Calculated properties

| formula | symmetry | functional | calculated band gap [eV] |
|---|---|---|---|
| monoclinic Ti3N2O3 | Cm, monoclinic | r2SCAN | 1.98 |